Simulation summary

## mixed-valence perovskite AuCsBr3(1 0 0) surface, 3.8 Å thick film
r²SCAN results
E_surf: 0.14 J/m²

## UNCl(1 0 0) surface (space group P4/nmm), 15.3 Å thick film
PBEsol results
highest spin moment of any atom: 1.593 μB

## Sc7P3 (space group P63mc), neutral P vacancy, 40-atom cell, Sc-rich
PET-MAD-S 1.6 (machine-learned potential) results
E_form: 0.56 eV

## Al2InN3(0 1 0) surface (space group Imm2), 14.6 Å thick film
HSE06 results
E_vac − E_VBM: 6.48 eV

## InPdCoHf (space group F-43m), Ni atom occupying a Pd lattice site, site fraction 1/8
PBEsol results
cell parameter a: 6.320 Å
doped-site bond distance d_avg, averaged over the 8 nearest neighbours: 2.680 Å
lattice volume change on a per-atom basis: -0.912 %

## PtAuAg2 (space group Pmm2), (110) surface, 9.2 Å film
mBEEF results
remark: doubtful: it includes the strain energy of another functional's geometry
E_surf: 0.85 J/m²

## Ga2ZnMgSr(1 0 0) surface (space group I-4m2), 6.5 Å thick film
optB88-vdW results
remark: doubtful: it includes the strain energy of another functional's geometry
E_surf: 1.11 J/m²

## Cd2HgS2Te (space group Imm2), (100) surface, 12.9 Å film
PBEsol results
E_surf: 0.28 J/m²